Simulation summary

We ran HISS on an intact Ge-O bond near the Al2O3/Ge interface on the (001) face (0.1 Å into the amorphous Al2O3 from interface 1, the upper (001) face of Ge against Al2O3, total charge 0, reaction: Ge-O + H2 → Ge-H + H-O) (remark: one path at one site in one model; not checked against measurements) and found that its energy of the reaction-path starting point relative to the neutral site and H2 at infinite separation is 0.11 eV, its ETS relative to neutral site + H2(g) is 0.67 eV and its final-state energy, EFS, with the bare neutral site and H2 in the gas phase as the energy zero is -0.04 eV. When an O vacancy near the interface of SiO2 on relaxed Si0.25Ge0.75(001) (0.1 Å into the Si0.25Ge0.75 from interface 1, total charge 0, reaction: Si-Si + H2 → Si-H + H-Si) is calculated with r2SCAN (remark: one path at one site in one model; may include a change elsewhere in the stack; the reactants have a lower arrangement; not checked against measurements), the energy of the reaction-path starting point relative to the neutral site and H2 at infinite separation is 0.14 eV. We ran r2SCAN+rVV10 on intact Si–O bond near the amorphous Al2O3/amorphous SiO2 interface (0.4 Å into the amorphous Al2O3 from interface 1, total charge 0, reaction: Si-O + H2 → Si-H + H-O) (remark: one path at one site in one model; not checked against measurements) and found that its energy of the reaction-path starting point relative to the neutral site and H2 at infinite separation is -0.05 eV and its final-state energy, EFS, with the bare neutral site and H2 in the gas phase as the energy zero is 0.80 eV. We ran HSE06 on oxygen vacancy near the a-HfO2/a-SiO2 interface (model 2) (5.3 Å into the amorphous SiO2 from interface 1, total charge 0, reaction: Si-Si + H2 → Si-H + H-Si) (remark: one path at one site in one model; not checked against measurements) and found that its energy of the reaction-path starting point relative to the neutral site and H2 at infinite separation is 0.11 eV, its ETS relative to neutral site + H2(g) is 1.95 eV and its final-state energy, EFS, with the bare neutral site and H2 in the gas phase as the energy zero is -1.02 eV. We ran HSE06 on an O vacancy near the nitrided SiO2/4H-SiC interface (polar faces) (0.6 Å into the amorphous SiO2 from interface 2, the C face, (000-1), of 4H-SiC against nitrided SiO2, total charge 0, reaction: Si-C + H2 → Si-H + H-C) (remark: one path at one site in one model; the reactants have a lower arrangement; not checked against measurements) and found that its energy of the reaction-path starting point relative to the neutral site and H2 at infinite separation is 0.52 eV.